Computed values

With r²SCAN, we obtain for an In atom (with a share of the trapped electrons; neighbours O at 2.07, 2.21, 2.21, 2.38 and 2.42 Å; nearest metal Ga at 2.86 Å; 1.81 Å from the defect) at an O vacancy with one H 3.7 Å away (charge -1; as H on metal; the missing O was bonded to 4 In; the metals nearest to the vacant site are Ga at 1.7 Å, In at 1.7 Å, In at 1.8 Å, In at 3.2 Å and Zn at 3.6 Å) in a-InGaZnO (In:Ga:Zn = 4:1:1) (remark: such values missed their lab check, which had only other elements; a learned potential made the glass; it may ionize in a larger cell; metals trap two of the electrons, and in HSE06 such forms are almost never as stable as charge +1; the sign means little, as η is near 1) a quadrupole coupling C_Q of ¹¹⁵In of -129 MHz and a field-gradient asymmetry η of 0.99.
With dielectric-dependent range-separated hybrid r2SCAN, we obtain for substrate-free 1L 2H-MoTe2 with one Ga adatom (remark: the defect holds the carrier little better than the perfect sheet does; a charge is only barely stable; such values missed their lab check) a transition level above valence band (0/-1) of 1.72 eV, a transition level below conduction band (0/-1) of 0.18 eV and a transition level relative to the vacuum level (0/-1) of -3.68 eV.
Calculations on the reaction 1/2 I2(g) → I(surface) on initially clean Pt(111) after adsorption of 11.2 I atoms per nm² (0.80 nm² cell) with r2SCAN+rVV10 (remark: this method missed its lab check; a rebuilt layer, which a real surface needn't reach; r2SCAN+rVV10's magnetism here may be an artefact) yield a mean reaction energy (from 7.5 per nm² up to this coverage) of -0.34 eV.
Calculations on Ga-site Ru in GaAlSb2 (P-4m2) (an ordered alloy) with r2SCAN+rVV10 with HSE06 band edges yield a zero phonon line (hole capture at charge 0) of 0.55 eV.
With harmonic transition-state theory on rev-vdW-DF2, we obtain for the reaction Rh(EtCp)(chd)* → Rh(chd)* + (EtCp)* on Rh(211) precovered with 7.9 O per nm² (1.78 nm² cell, chd: 1,3-cyclohexadiene) (remark: this method missed its lab check on clean surfaces' barriers; the layer rearranges into a higher form than its reference, and a lower one may exist; an adsorbate's ring lies on the surface, and has nearly left its metal; a lower path may have been missed; may be too fast, as any rise to the separated fragments isn't counted) a log10 of the forward rate constant in s⁻¹ (200 °C) of 7.0, a log10 of the forward rate constant in s⁻¹ (300 °C) of 8.1 and a log10 of the forward rate constant in s⁻¹ (400 °C) of 8.9.
Calculations on an ordered monolayer of the amine C10H6F17N (R-NH2 → RNH2*, R = 1H,1H,2H,2H-perfluorodecyl) on clean TiN(100) surface (3.74 molecules per nm², 2 per cell) with rev-vdW-DF2 (remark: this kind of calculation missed its lab check; such tilts were far too large) yield a mean tilt of the tails from the surface normal of 14.5 degrees.
With transition-state theory with Eckart tunneling on r2SCAN-D4//ωB97X-D3(BJ), we obtain for the gas-phase protolysis RuCl4 + HCOOH → Ru(HCOO)Cl3 + HCl (remark: the same calculation in ωB97M-V missed its lab check on rates; a ground state's spin is unsure; needs a change of spin, so may be far slower; another path, which needs no crossing of spins, may set the rate) a log10 of the rate constant in cm³ molecule⁻¹ s⁻¹ (100 °C, triplet path, high-pressure limit) of -14.7, a log10 of the rate constant in cm³ molecule⁻¹ s⁻¹ (200 °C, triplet path, high-pressure limit) of -14.4, a log10 of the rate constant in cm³ molecule⁻¹ s⁻¹ (300 °C, triplet path, high-pressure limit) of -14.2 and a log10 of the rate constant in cm³ molecule⁻¹ s⁻¹ (400 °C, triplet path, high-pressure limit) of -14.0.
With GGA-PBEsol, we obtain for HfO2:Tb (12.5 cat%) in the monoclinic P21/c phase with compensating V_O on 3.12% of sites (stress-free, one quasi-random Hf28Tb4O62 cell) (remark: not checked against measurements) an energy relative to the polar Pca21 phase of -31.6 meV per formula unit.
With PBE0-D3(BJ)/SMD//B3LYP-D4, we obtain for scission of the Si–P linkage in SiF3–PH2 (cluster representing Si:P) by the HF2⁻ anion in water (3 further explicit waters, etchant at 1 mol/L, associative path) (remark: this method missed its lab check) a Gibbs energy of the product complex relative to the separated reactants (25 °C) of -101.8 kJ/mol.
Calculations on S interface diffusion at the Rh(111) ∥ TaN(0001) CSL interface (WC-type TaN, N termination) (matched at 16:13 surface cells, rotated by 13.9°, TaN strained by 1.5% and 1.5%) with RPBE (remark: the same calculation in r2SCAN missed its lab check; an idealized interface) yield a segregation energy from its most stable site in bulk Rh (negative if bound) of -1.44 eV.
With harmonic transition-state theory on optB88-vdW//rev-vdW-DF2, we obtain for *ZrBr2 + *H → *ZrBr + *HBr on ZrAl3(110) (D0₂₃, Al-terminated) (remark: the same calculation in rev-vdW-DF2 missed its lab check on barriers) a log10 of the forward rate constant in s⁻¹ (200 °C, per site at unit coverages) of -8.5, a log10 of the forward rate constant in s⁻¹ (300 °C, per site at unit coverages) of -4.7, a log10 of the forward rate constant in s⁻¹ (400 °C, per site at unit coverages) of -2.0 and a log10 of the backward rate constant in s⁻¹ (300 °C, per site at unit coverages) of 12.3.
With r²SCAN, we obtain for a Sb_Si substituent at a Si dangling-bond site with three N back-bonds near the Si3N4/polar-Al0.25Ga0.75N interfaces (5.1 Å into the amorphous Si3N4 from interface 2, the N face, (000-1), of Al0.25Ga0.75N against Si3N4) (remark: one site in one model; one charge is only metastable; the same calculation in HSE06 missed its lab check) a transition level above valence band of Al0.25Ga0.75N (-1/-2) of 3.04 eV.
With DD-r2SCAN + one-dimensional multiphonon theory with HSE06 coupling, we obtain for a Sc–vacancy defect pair (Sc_Hf–v_O) in baddeleyite-type hafnia (on the O site with 4 Hf neighbours at a mean 2.20 Å, net spin 1 μB at charge 0 and 0 μB at charge -1, in a metastable form at charge 0) (remark: such values missed their lab check badly, and real capture can be far faster) a direct multiphonon capture cross-section at 300 K (electron capture at charge 0) of 5.2e-18 cm².
Calculations on C-site Sn in Ti2CN (I41/amd) (an ordered alloy) with PBEsol on r2SCAN geometries (remark: not checked against measurements) yield a solution energy (against bulk Sn and diamond) of 8.37 eV.
Calculations on an O atom (neighbours Ga at 1.85 Å (which has 4 O), Ga at 1.89 Å (4 O), Ga at 2.07 Å (5 O); 2.68 Å from the defect) at interstitial H (charge -1; as H on metal; nearest metals Ga at 1.6 Å, Ga at 2.3 Å, Ga at 3.0 Å, Ga at 3.1 Å and Ga at 3.2 Å) in amorphous Ga2O3 with r²SCAN (remark: such values missed their lab check; a learned potential made the glass; usually not the lowest form at this charge) yield a quadrupole coupling C_Q of ¹⁷O of 5.71 MHz and a field-gradient asymmetry η of 0.35.
Calculations on InAlP2 (P-4m2) with C on 12.5% of the Al sites (1.4×10²¹ cm⁻³) (ordered alloy, periodic array of neutral dopants, at the undoped r2SCAN lattice, site symmetry m, no spin-orbit coupling) with LAK on r2SCAN geometries (remark: not checked against measurements; another form is close in energy, and other methods may prefer it) yield an energy of the conduction valley at 0.21 of the way from Γ to Z relative to the band edge (undoped host) of 0.137 eV, a change on doping in the energy of the conduction valley at 0.21 of the way from Γ to Z relative to the band edge of -0.035 eV and an energy of the conduction valley at R relative to the band edge (undoped host) of 0.324 eV.
With rev-vdW-DF2, we obtain for the band of the C-C stretch of CH bonded to two C and Hf (mixed with the bend of CH bonded to two C and Hf; C-C stretch of CH3 bonded to C; the higher in wavenumber of 2 such; one mode per cell) at the reacting site after the step O-H* + Hf(MeCp)2Me(OMe) → O-Hf(MeCp)Me(OMe)* + MeCpH on α-cristobalite SiO2(101) surface with 4.9 single silanol groups per nm² (1.6 nm² cell) (remark: such values missed their lab check in r2SCAN+rVV10; the product may have lower forms) a harmonic wavenumber of 1486 cm-1.
With HSE, we obtain for a regular Ge-Ge bond with added H near the interface of nitrided GeO2 on Ge(001) (1.1 Å into the Ge from interface 2) (remark: one site in one model; the passivant doesn't stay bonded at the defect; the defect moves or rebonds away from this site; its depth differs with its charge) a net spin moment (charge state -1) of 0.00 μB, a length of the H atom's shortest bond, to O (charge state -1) of 0.965 Å and an intrinsic atomic orbital (IAO) charge of the H atom (charge state -1) of 0.39 e.
Calculations on a-ZrO2/a-Al2O3 interface with a nearby oxygen vacancy (5.4 Å into the amorphous ZrO2 from interface 1, total charge 0, reaction: the O vacancy + H2 → 2 H on its cations) with HSE (remark: one path at one site in one model; the start was held apart, and is no minimum; the H2 is bound to the site; not checked against measurements) yield a reaction energy (final less initial state) of -1.63 eV.
Calculations on anatase TiO2 with 2 Y for Ti and 1 Mo for Ti in 16 formula units (lowest arrangement found, stress-free, space group P1, the ideal anatase cell's axes a ≤ b, single domain at 0 K and fixed strain) with DFT-LDA (remark: the same calculation in r2SCAN+rVV10 missed its lab check; the cell is polar, so this may be a frozen ferroelectric's response) yield a lowest principal static permittivity of 24.4, a middle principal static permittivity of 49.3 and a highest principal static permittivity of 51.3.
Calculations on gaseous CuF(hfac) (name: fluoro(hexafluoroacetylacetonato)copper) with G0W0@ωB97X-D3(BJ)//ωB97X-D3(BJ) (remark: not checked against measurements) yield a binding energy of occupied level 37 (counted from the highest, with levels of like energy grouped) of 22.8 eV, a binding energy of occupied level 38 (counted from the highest, with levels of like energy grouped) of 24.5 eV, a binding energy of occupied level 39 (counted from the highest, with levels of like energy grouped) of 25.4 eV, a binding energy of occupied level 40 (counted from the highest, with levels of like energy grouped) of 26.5 eV, a binding energy of occupied level 41 (counted from the highest, with levels of like energy grouped) of 33.8 eV and a binding energy of occupied level 42 (counted from the highest, with levels of like energy grouped) of 34.5 eV.
Calculations on the etch step SF6(g) → 3 F (each on 1 Ta) + SF3 (near the surface, with no covalent bond to it), where the SF3 is held as a cation (SF6 breaking its S-F bond) on unpassivated θ-TaN(0001) terminated by Ta (0.89 nm² cell) with RPBE//r2SCAN+rVV10 (remark: not checked against measurements; its electronic state is in doubt; the surface is metastable, as it has a lower form) yield an adsorption energy before reaction (negative if bound) of 0.16 eV and a reaction energy (from the separated reactants to the product) of -4.54 eV.
With rev-vdW-DF2, we obtain for the reaction Ir(C2H4)2(acac)* → Ir(C2H4)(acac)* + C2H4* on Ir(211) precovered with 2.2 Si per nm² (1.82 nm² cell, acac: acetylacetonate) (remark: this method missed its lab check on clean surfaces' barriers; an adsorbed state may be short-lived; only an estimate, as no saddle converged) an activation barrier from the adsorbed reactant of 0.60 eV.
Calculations on an O atom (bonded to 1 In and 2 Ga; 3.40 Å from the defect) at an O vacancy holding one H (charge -1; as H on metal; the missing O was bonded to 1 In and 2 Ga; nearest metals Ga at 1.6 Å, In at 1.7 Å, Ga at 2.1 Å, Ga at 3.2 Å and Ga at 3.8 Å) in amorphous oxide of In and Ga in the atomic ratio 1:2 with HSE06 on r2SCAN geometries (remark: such values missed their lab check; a learned potential made the glass; metals trap two of the electrons, and in HSE06 such forms are almost never as stable as charge +1) yield a quadrupole coupling C_Q of ¹⁷O of 4.92 MHz.